Fr3(B12H12)Cl [R-3m, #166] | DFT-r2SCAN | francium electric field gradient (V_zz) -11.2 ×10²¹ V/m² | EFG asymmetry (Fr) 0.02 | chlorine electric field gradient (V_zz) -0.30 ×10²¹ V/m² | EFG asymmetry (Cl) 0.00 | magnitude of C_Q(Cl) 0.584 MHz | max. NQR freq. (Cl) 0.292 MHz
SrCuIn [C2/m, #12] | DFT-r2SCAN | PDOS(E_F) of strontium 4d orbitals per eV per atom of Sr 0.54 | PDOS(E_F) of copper 3d orbitals per eV per atom of Cu 0.098 | PDOS(E_F) of indium 5s orbitals per eV per atom of In 0.054 | PDOS(E_F) of indium 5p orbitals per eV per atom of In 0.74
Ac2Pt3GaSi4 [P-4m2, #115] | DFT-r2SCAN | average Bader volume of Ac 22.7 Å³ | average Bader volume of Pt 24.1 Å³ | average Bader volume of Ga 16.4 Å³ | average Bader volume of Si 14.7 Å³
Co11Ni4 [P42/mnm, #136] | DFT-r2SCAN | atomic volume 11 Å³/atom